Simulation summary

Formula; Symmetry; System; Theory; Remark; Result; expt.
Ti3V2N5; P2/c; double counting: following, bands: pbesol, kelvin: 600; PBEsol+DMFT at 600 K; -; proportion of states on the magnetic ions at the poorer edge of the DMFT band gap, defined as 0 if the gap is absent or set by a broad band 0.00 %; -
chalcopyrite LiInS2; -; (111) face; r2SCAN+rVV10; -; surface energy γ 0.78 J m⁻²; -
SrCa2LaLuFe2Nb2As2N6S; I4mm; -; r²SCAN; -; K0 97 GPa; -
Tm4ScOsTe4; Cm; -; r2SCAN+rVV10; -; "ρ 8.60 g cm⁻³; decomposition energy (negative if stable) 50 meV/atom; density of states at the Fermi energy 0.25 per eV per atom"; -
Mg11V5O16; R-3m; -; r2SCAN+U; -; "ρ 4.23 g cm⁻³; decomposition energy (negative if stable) 2 meV/atom"; -
GaRuO4; Cmmm; -; r²SCAN; -; V/N 10.4 Å³/atom; -
Ca3TbAlTi3O12; Pc; (010) surface; r²SCAN; 4f levels left out; ionization potential (IP) 6.34 eV; -
PrEuTiO4; P21/c; -; r2SCAN+U; 4f moments left out; total magnetic moment per atom 0.00 Bohr magnetons per atom; -
Ba2GaO3; Cmc21; -; r²SCAN; -; enthalpy of formation -2.46 eV atom⁻¹; -
Mo2Sb2Te; P-4c2; -; r2SCAN+rVV10; -; "ρ 9.00 g cm⁻³; decomposition energy (negative if stable) 294 meV/atom; E_coh 3.87 eV atom⁻¹; density of states at the Fermi energy 0.03 per eV per atom"; -
Sc2Se3; Fddd; -; diffusion Monte Carlo on cohesion (with LDA's fixed nodes); -; DMC cohesive energy 4.99 eV atom⁻¹; cohesive energy 4.91 eV per atom (heats of formation)
Ba6AuScHf4O18; Immm; -; HSE06; -; calculated band gap Eg 2.79 eV; -
Ca2Ga2Te5; Pbca; no spin; r²SCAN; -; "ρ 5.01 g cm⁻³; E_coh 3.37 eV atom⁻¹"; -
Cu3Te4Cl4; Fddd; -; optB86b-vdW; -; V/N 25.3 Å³/atom; -
Hf4S5; Pm; -; r2SCAN+rVV10; -; V/N 18.4 Å³/atom; -
MgZnS2; Pca21; -; r2SCANh; -; "calculated minimum direct band gap 4.08 eV; ρ 3.03 g cm⁻³; decomposition energy (negative if stable) 25 meV/atom"; -